At the HSE level, oxygen vacancy near the a-Al₂O₃/a-InGaZnO₄ interface (2.0 Å into the amorphous Al2O3 from interface 1, at a site bonded to 2 Al + 1 In) (remark: one site in one model) shows a total spin magnetic moment (q = +2) of 0.00 μ_B and a shortest distance between neighboring atoms across the vacancy, Al-In, charge state +2 of 3.66 Å.
According to HSE, an O vacancy near the interface of Hf₀.₅Zr₀.₅O₂/SiO₂ on Si(001) (4.7 Å into the amorphous Hf0.5Zr0.5O2 from interface 3, the second interface of SiO2 with Hf0.5Zr0.5O2, at a site bonded to 2 Hf + 1 Zr) (remark: one site in one model) has a total spin magnetic moment (q = +1) of 1 μ_B, a shortest distance between neighboring atoms across the vacancy, Zr-Hf, charge state +1 of 3.77 Å and a largest Hirshfeld-projected spin on any one atom, an Zr atom, charge state +1 of 0.71 μ_B.
According to HSE, an N dangling bond (backed by three Ga) with added H near the interface of SiO2 on the polar faces of Al0.25Ga0.75N (1.1 Å into the Al0.25Ga0.75N from interface 2, the N face, (000-1), of Al0.25Ga0.75N against SiO2) (remark: one site in one model) has a total spin magnetic moment (q = +2) of 0.00 μ_B.
According to r2SCAN+rVV10, a single Se atom on freestanding 1L h-BN with one V_N defect (the relaxed defect's two sides differ, and one is called the upper, at the transition state for passing through) has a total magnetization of 1 μ_B.
According to HSE, a regular Si-Si bond with added H and Cl near the interface of SiO2 on Si(001) (model 2) (1.9 Å into the Si from interface 1) (remark: one site in one model) has a total spin magnetic moment (q = +2) of 0.00 μ_B.
According to HSE, interstitial-type H defect near the boundary of non-crystalline ZrO₂ on non-crystalline Al₂O₃ (5.8 Å into the amorphous ZrO2 from interface 2, bonded to 1 O at charge +1, bonded to 2 Zr at charge -1) (remark: one site in one model; the H stays a proton, with its electrons on the stack's own atoms) has a total spin magnetic moment (q = 0) of 1 μ_B, a H–O bond length, the shortest bond of the H atom, in charge state 0 of 0.979 Å, an atomic charge of H in the intrinsic atomic orbital basis, charge state 0 of 0.35 e and a largest Hirshfeld-projected spin on any one atom, an Zr atom, charge state 0 of 0.35 μ_B.
At the HSE level, nitrogen vacancy (V_N) in the vicinity of the Si₃N₄/Si(001) interface (1.6 Å into the amorphous Si3N4 from interface 2, at a site bonded to 3 Si) (remark: one site in one model) shows a total spin magnetic moment (q = 0) of 1 μ_B, a minimum silicon–silicon separation across the vacancy in the 0 charge state of 2.54 Å and a largest Hirshfeld-projected spin on any one atom, an Si atom, charge state 0 of 0.51 μ_B.
According to HSE, interstitial H near the Si₀.₇₅Ge₀.₂₅/Si(001) heterointerface, Si₀.₇₅Ge₀.₂₅ coherent with the Si substrate (4.1 Å into the Si from interface 1, bonded to 2 Si at charge +1, bonded to 1 Si at charge -1) (remark: one site in one model; its depth differs with its charge) has a total spin magnetic moment (q = +1) of 0.00 μ_B, a H–Si bond length, the shortest bond of the H atom, in charge state +1 of 1.587 Å and an atomic charge of H in the intrinsic atomic orbital basis, charge state +1 of -0.14 e.
At the HSE level, substrate-free 1L 2H-WSe₂ containing an intralayer Mo interstitial (remark: the same atoms are lower as another defect; such sites, shapes and spins missed their lab check) shows a net spin polarization N_↑ − N_↓ in the +2 charge state of 0.0 μ_B, a minimum Mo–W distance for defect charge +2 of 2.42 Å, a Bader partial charge on the Mo atom, cell charge +2 of 0.76 e, a net spin polarization N_↑ − N_↓ in the +1 charge state of 1 μ_B, a minimum Mo–Se distance for defect charge +1 of 2.50 Å and a Bader partial charge on the Mo atom, cell charge +1 of 0.80 e.
According to HSE, oxygen vacancy near the a-Al₂O₃/a-SiO₂ interface (2.1 Å into the amorphous Al2O3 from interface 2, at a site bonded to 3 Al) (remark: one site in one model) has a total spin magnetic moment (q = +1) of 1 μ_B, a minimum aluminum–aluminum separation across the vacancy in the +1 charge state of 2.89 Å and a largest Hirshfeld-projected spin on any one atom, an Al atom, charge state +1 of 0.34 μ_B.
According to HSE, interstitial-type H defect near the boundary of non-crystalline HfO₂ on non-crystalline InGaZnO₄ (5.8 Å into the amorphous InGaZnO4 from interface 1, bonded to 1 O at charge +1, bonded to 1 Ga + 1 In + 1 Zn at charge -1) (remark: one site in one model) has a total spin magnetic moment (q = -1) of 0.00 μ_B, a H–Zn bond length, the shortest bond of the H atom, in charge state -1 of 1.645 Å and an atomic charge of H in the intrinsic atomic orbital basis, charge state -1 of -0.34 e.
At the HSE level, interstitial H near the interface of amorphous HfO2 on amorphous Al2O3 (0.3 Å into the amorphous Al2O3 from interface 2, bonded to 1 O at charge +1, bonded to 2 Hf at charge -1) (remark: one site in one model; its depth differs with its charge) shows a total spin magnetic moment (q = +1) of 0.00 μ_B, a H–O bond length, the shortest bond of the H atom, in charge state +1 of 0.965 Å and an atomic charge of H in the intrinsic atomic orbital basis, charge state +1 of 0.40 e.
According to HSE, an O vacancy near the interface of amorphous Al2O3 on bixbyite In2O3(001) (1.9 Å into the amorphous Al2O3 from interface 1, at a site bonded to 3 Al) (remark: one site in one model) has a total spin magnetic moment (q = 0) of 0.00 μ_B and a minimum aluminum–aluminum separation across the vacancy in the 0 charge state of 2.69 Å.
According to rev-vdW-DF2 on r2SCAN+rVV10 geometries, unsupported defect-free hexagonal BL SiO₂ carrying a single selenium atom (where it lands) has a total magnetization of 2 μ_B.
At the HSE level, V_O + 2 H near the a-HfO₂/a-In₃GaZn₂O₈ interface (2.9 Å into the amorphous In3GaZn2O8 from interface 1) (remark: one site in one model; the passivant doesn't stay bonded at the defect) shows a total spin magnetic moment (q = +4) of 0.00 μ_B.
According to HSE, an O vacancy next to 2 substitutional N on 2 neighboring O sites, near the interface of amorphous HfO₂ on amorphous In₂O₃ (5.4 Å into the amorphous HfO2 from interface 1) (remark: one site in one model; the defect moves or rebonds away from this site) has a total spin magnetic moment (q = +4) of 0.00 μ_B.